{"compound": "C₆H₁₄N₂", "space_group": "No. 14", "method": "HSE06+BSE", "binding energy of the first direct exciton [eV]": 1.276, "energy of the first bright exciton [eV]": 4.543, "real part of the complex refractive index at 589 nm with excitonic effects": 1.738}
{"compound": "Sn6S5", "space_group": "C2/m", "system": "+1.6% uniaxial strain along [001]", "method": "revTPSS", "volume [Å³ per atom]": 23.9}
{"compound": "ordered Mg₀.₂₅Cd₀.₇₅Te", "space_group": "No. 121", "system": "-1.5% equibiaxial strain in (110)", "method": "r2SCAN", "calculated band-gap energy [eV]": 1.60}
{"compound": "Au6BBi2", "space_group": "Fm-3m", "system": "on the lattice of Pd6BBi2", "method": "rev-vdW-DF2", "N(E) within ~0.2 eV of E_F [states/eV per atom]": 0.344}